First-principles data

According to r²SCAN, rubidium copper titanium nitride (RbCuTiN2) (space group No. 115) (uniaxially strained by -1.5% along [100]) has a conduction-band effective mass of 0.44 mₑ. According to r2SCAN+rVV10, Ga4Li12SO11 (space group No. 38) has a conduction-band effective mass of 0.53 mₑ. According to GGA-PBEsol, CdZnMo2O8 (space group P2) (+1.6% biaxial strain in the (100) plane) has a conduction-band effective mass of 1.48 mₑ. At the GGA-PBEsol level, ordered CuIn0.5Al0.5O2 (space group No. 187) (under 2 GPa) (remark: doubtful: the differences between the cells may be largely numerical noise or rounding) shows a conduction-band effective mass of 0.63 mₑ. At the optB88-vdW level, scandium aluminum nitride (Sc2AlN3) (space group No. 71) (under biaxial strain of +1% in the (001) plane, other dimensions fixed) (remark: doubtful) shows a conduction-band effective mass of 0.34 mₑ. At the GGA-PBE level, ordered SrHf0.5Ti0.5O3 (space group No. 123) (under 8 GPa) shows a conduction-band effective mass of 0.63 mₑ. According to TPSS, titanium orthosilicate (TiSiO4) (space group No. 65) has a conduction-band effective mass of 0.84 mₑ. At the PBE+D3(BJ) level, B4Sb2AsP (space group P-42m) shows a conduction-band effective mass of 0.31 mₑ. According to GGA-PBE, Na3BrI2 (space group No. 164) has a conduction-band effective mass of 0.30 mₑ. At the LDA level, ordered ZnS0.5Se0.5 (space group No. 156) (biaxial ε∥ = +1.5%, (0001) plane) shows a conduction-band effective mass of 0.14 mₑ. At the PBE+D3(BJ) level, In4Ga4S3Se5 (space group P3m1) (+4.5% shear strain between [1-100] and [0001]) shows a conduction-band effective mass of 0.12 mₑ. According to PBE+rVV10L, ordered Al0.625In0.125Ga0.25Sb0.25As0.75 (space group No. 6) has a conduction-band effective mass of 0.06 mₑ.